Q: What does r²SCAN give for Sc<sub>4</sub>Ir<sub>7</sub>Si<sub>6</sub> (space group Im-3m)?
A: The bulk modulus is 204 GPa.

Task: estimate the harmonic phonons (r²SCAN+U+rVV10, with PBEsol+U's Born charges) result for Ti<sub>2</sub>Si<sub>2</sub>O<sub>7</sub> (space group C2/m).
Answer: lowest optical phonon at Γ (negative if imaginary) by r2SCAN+U -67 cm⁻¹, highest phonon at Γ without the LO shift by r2SCAN+U 1177 cm⁻¹, lowest phonon among the waves that double the cell (negative if imaginary) by r2SCAN+U -158 cm⁻¹, most imaginary phonon (negative, or 0 if there is none) by r2SCAN+U -158 cm⁻¹ and top of the phonon spectrum by r2SCAN+U 1241 cm⁻¹

Q: What does r²SCAN give for GeSi<sub>3</sub>O<sub>8</sub> (space group P3<sub>2</sub>21)?
A: The lattice thermal conductivity along a at 300 K by the Boltzmann equation in r2SCAN is 3.08 W/(m K), the lattice thermal conductivity along b at 300 K by the Boltzmann equation in r2SCAN is 3.08 W/(m K), the lattice thermal conductivity along c at 300 K by the Boltzmann equation in r2SCAN is 6.92 W/(m K), the free path beyond which half of the heat is carried at 300 K by the Boltzmann equation in r2SCAN is 39.8 nm, the mean lattice thermal conductivity with one isotope of each element at 300 K by the Boltzmann equation in r2SCAN is 4.43 W/(m K) and the share of the heat-carrying phonons' scattering that is by four-phonon collisions at 300 K by the Boltzmann equation in r2SCAN is 31.0 %.

Task: estimate the Boltzmann equation in PBEsol result for Mg<sub>2</sub>Sc<sub>3</sub>CrS<sub>8</sub> (space group R-3m) (temperature: 300) (remark: without scattering by spins).
Answer: mean lattice thermal conductivity at 300 K by the Boltzmann equation in PBEsol 8.45 W/(m K), lattice thermal conductivity in its worst direction at 300 K by the Boltzmann equation in PBEsol 8.08 W/(m K) and ratio of the best direction's lattice thermal conductivity to the worst's at 300 K by the Boltzmann equation in PBEsol 1.07

Task: estimate the a photodiode's simulation (drift-diffusion, with HSE06's gap and AMSET on r²SCAN's bands) result for Bi2MgO4 (space group C2/m) (remark: for evenly absorbed light, since the calculation absorbs none).
Answer: photodiode bandwidth 0.71 GHz and saturation current density 338.9 A/cm²

Task: estimate the r²SCAN result for ZrFeAl (space group Amm2).
Answer: shear modulus 78 GPa and Young's modulus 193 GPa

Q: What does r²SCAN+rVV10 give for Cu<sub>2</sub>AlS<sub>3</sub> (space group Cc)?
A: The bulk modulus is 90 GPa.

Task: estimate the PBEsol with the coupling to phonons result for PrIr3B2 (space group P6/mmm, No. 191).
Answer: Sommerfeld coefficient γ 10.25 mJ/(mol K²)